Formula  Symmetry  Theory  Formation energy from the elements [eV per atom]
calcium selenogallate  P-42m, #111  PET-OMAD-S+D3(BJ) (machine-learned potential)  -0.82
HfTiInN  P-3m1, #164  mBEEF  -1.11
MgIr<sub>2</sub>In  P4/mmm, #123  TPSS  -0.24
PtPdSn4  P4/mmm  HSE06  -0.48
Hf3ScTi4Sb4  I4mm  r²SCAN+SOC  -0.65
VZrCN  R3m, #160  PET-OMat-S (machine-learned potential)  -1.00
Nb3VZn2C2  P3m1  r2SCAN  -0.43
NiPtBi2  P-3m1  SevenNet-0 (machine-learned potential)  -0.17
HfCuSiP  P4/nmm, #129  PBEsol  -0.74
TaPt2Se2S3Te  Cm  r²SCAN+D3(BJ)  -0.58
In<sub>5</sub>N<sub>2</sub>P<sub>2</sub>As  R3m, #160  r2SCAN  -0.06
CaZnSbH  R-3m, #166  PET-MAD-S 1.6 (machine-learned potential)  -0.65